Calculated properties

α-PdCl2(110) surface, top Pd atom (originally bonded to 4 Cl) carrying 1 NMe3, cell area 1.55 nm² by r2SCAN+rVV10 (remark: a state may be metastable) => atoms-in-molecules (AIM) Bader charge of Pd 0.71 e, Q_Bader(ligands, total) 0.29 e, outward atomic displacement of Pd 1.14 Å, shortest bond length between the Pd atom and the surface 2.34 Å, residual coordination number of the Pd atom to the surface 3
SF6 adsorbate on the clean (111) surface of aluminum, undissociated, 0.91 molecules/nm² by r2SCAN+rVV10 (remark: at best metastable, as a reacted form is lower in r2SCAN+rVV10) => adsorption-induced work function change -0.05 eV
bare Ru(0001) surface, O atom (bonded to C and Ru, and to Ru of the surface; O-C 1.39 Å, O-Ru 2.08 Å, O-surface Ru 2.04 Å) of intact adsorbed Ru(acac)3, at a coverage of 0.63/nm² by r2SCAN ΔSCF on r2SCAN+rVV10 geometries (remark: not checked against measurements; partly dissociated, with a bond stretched by over 18%) => XPS chemical shift of O 1s vs. O bonded to 2 H in H2O(g) (adsorbate-free surface work function added) -3.68 eV, O 1s binding-energy shift excluding final-state relaxation, with the pre-adsorption surface work function added (reference: O bonded to 2 H in gas-phase H2O) 1.84 eV, final-state (FS) term of the O 1s CLS (ref. O bound to 2 H in H2O gas, adsorbate-free surface WF added) -5.52 eV
amorphous ZnSnO3, reaction Zn-O + H2O → Zn-OH + H-O of one molecule with one Zn-O bond, at one 2.01 Å bond picked for a low transition state, with the attacked Zn bonded to 4 O, and the leaving O to 2 Sn and 1 Zn at angles of 98° and 132° to the bond by r2SCAN on r2SCAN+rVV10 geometries (remark: not checked against measurements; a learned potential made the glass; other bonds change too; the search is unsure in glasses with a metal; includes a lasting rearrangement of the glass) => pre-reactive complex energy relative to the separated reactants (free molecule and empty glass) -0.27 eV
Zn2SiO4 in the amorphous state, reaction Si-O + H2 → Si-H + H-O of one molecule with one Si-O bond, at one 1.62 Å bond picked for a low transition state, with the attacked Si bonded to 4 O, and the leaving O to 1 Si and 2 Zn at angles of 120° and 141° to the bond, with the molecule beside it, before it reacts by r2SCAN+rVV10 (remark: a learned potential made the glass) => d(Si–O) between the attacked and leaving atoms 1.62 Å, interatomic distance from the attacked Si center to the attacking H of the reacting molecule 2.65 Å, H–H separation between the attacking and transferring atoms of the molecule 0.75 Å, O(leaving)–H(transferred) distance 3.02 Å
(111) facet of In2O3 in the bixbyite structure, hydroxylated to 3.4 bridging OH per nm², F atom (in C2F3O2; bonded to C; one of 3 alike) of the adsorbed product of the step OH* + CF3COOH → O2CCF3* + H2O, at a coverage of 0.56/nm² by r2SCAN+rVV10 (remark: the product may have lower forms) => F–C bond length 1.33 Å, height relative to the topmost heavy atom of the surface before adsorption 2.5 Å
all-amorphous ZrO2-on-Al2O3 stack, O atom (bonded to 2 Zr at 1.98 to 2.03 Å with an angle of 139°; 5.3 Å from the defect's centre; 5.2 Å into the amorphous ZrO2 from the other interface) at an O vacancy (charge +1; spin moment 1 μB; 1.8 Å into the amorphous ZrO2 from the interface) in a stack by HSE (remark: one small model of the interface) => IAO-derived net atomic charge q(O) in the ground state -0.77 e
W(OH)2Br3 + H2O → W(OH)3Br2 + HBr (gas-phase protonolysis) by transition-state theory with Eckart tunneling on r2SCAN-D4//ωB97X-D3(BJ) (remark: the same calculation in ωB97M-V missed its lab check on rates; strong spin-orbit coupling is left out) => log10 k_HPL at 100 °C (k in cm³/molecule/s) -14.6, log10 k_HPL at 200 °C (k in cm³/molecule/s) -14.4, log10 k_HPL at 300 °C (k in cm³/molecule/s) -14.2, log10 k_HPL at 400 °C (k in cm³/molecule/s) -14.1
reaction Ir(EtCp)(chd)* → Ir(EtCp)* + chd* on Ir(111) precovered with 3.7 NH per nm², 1.61 nm² cell, chd: 1,3-cyclohexadiene by RPBE//rev-vdW-DF2 (remark: the layer has a lower arrangement that the search missed; the search may have missed a lower arrangement of the layer; DFT didn't follow the whole path) => saddle-point energy with respect to the gaseous reactant 2.01 eV
α-AlF3(01-12) at the hexacoordinated surface site, ligand transfer F* + HI → I* + HF, which hands I to a top Al atom (originally bonded to 6 F), cell area 1.92 nm² by transition-state theory on RPBE//r2SCAN+rVV10 (remark: r2SCAN+rVV10 missed its lab check on barriers; a higher saddle may lie on the way; the barrier may be largely the molecule's release from another site) => log10 of the rate of passing over the activation barrier in s⁻¹ per available site, gas reactant at 1 Torr, 150 °C -6.3, log10 of the rate of passing over the activation barrier in s⁻¹ per available site, gas reactant at 1 Torr, 250 °C -4.5, log10 of the rate of passing over the activation barrier in s⁻¹ per available site, gas reactant at 1 Torr, 350 °C -3.3
aqueous Ge(OH)3-OGe(OH)3 + HF reaction (Ge–O cleavage, GeO2 cluster model), 1 explicit waters added, 1 mol/L etchant, associative (A) path, not the lowest-lying path found by r2SCAN-D4/SMD//B3LYP-D4 (remark: this method missed its lab check) => maximum Gibbs energy rise from the reactants or any minimum to a later transition state at 25 °C 30.2 kJ mol⁻¹
amorphous HfO2 with 6.7 OH groups/nm², F atom (bonded to Ti, and to Hf of the surface) of intact adsorbed TiF4, at a coverage of 0.84/nm² by r2SCAN on r2SCAN+rVV10 geometries (remark: one small patch, and a learned potential made the glass; partly dissociated, with a bond stretched by over 18%; a bond of the surface opens) => ground-state QTAIM charge of F -0.75 e, final-state partial charge on F from Bader analysis, including the charge of the core hole -0.01 e, adsorbate Bader electron gain in the core-hole state (overstates charge transfer) 0.21